DFT results

Within HSE06 on r2SCAN geometries, an O atom (bonded to 2 Ga and 2 Zn; to 1 Ga and 2 Zn without the defect; 3.93 Å from the defect) at interstitial H (charge +1; as a hydroxyl; nearest metals Ga at 2.3 Å, Ga at 2.3 Å, Zn at 2.7 Å, In at 2.8 Å and Zn at 3.0 Å) in amorphous oxide with a metal composition of In:Ga:Zn = 2:1:2 (remark: such values missed their lab check; a learned potential made the glass) is found to have a NQCC C_Q for ¹⁷O of 3.88 MHz. the gas-phase reaction SiF3(NiPr2) → SiF3(NHiPr) + propene was studied in PBE0-D3(BJ), where its absolute value of the TS imaginary frequency equals 1794 cm-1, its d(C-H) of the breaking bond in the transition state equals 1.297 Å, its d(N-C) of the breaking bond in the transition state equals 2.202 Å and its TS N-H bond distance (bond being made) equals 1.466 Å. A nearest-neighbor F(i)–V(Ge) pair in zinc-blende SiGe (an ordered alloy, net spin 2 μB at charge -1 and 1 μB at charge -2) was studied in DD-r2SCAN (remark: the spin is unsure; such values missed their lab check), where its reorganisation energy λ for q = -1, starting at the q = -2 equilibrium geometry equals 0.15 eV, its Huang–Rhys factor on the q = -1 potential energy surface, starting from the q = -2 structure equals 15, its accepting-mode phonon energy ħΩ for charge state -1, along the -1/-2 configuration coordinate equals 10 meV, its reorganisation energy λ for q = -2, starting at the q = -1 equilibrium geometry equals 0.17 eV, its Huang–Rhys factor on the q = -2 potential energy surface, starting from the q = -1 structure equals 13 and its accepting-mode phonon energy ħΩ for charge state -2, along the -1/-2 configuration coordinate equals 12 meV. Within HSE06 ΔSCF on r2SCAN+rVV10 geometries, a C atom (bonded to H, N and 2 C; one of 2 alike) of intact adsorbed SiH3(NiPr2) on clean surface of InGaZnO4 in the amorphous phase (coverage 0.86 per nm²) (remark: not checked against measurements; one small patch, and a learned potential made the glass; partly dissociated, with a bond stretched by over 18%; at best metastable, as a reacted form is lower; a bond of the surface opens) is found to have a core-level C 1s binding-energy shift (relative to C bonded to H, N and 2 C in gaseous SiH3(NiPr2)) of 0.71 eV.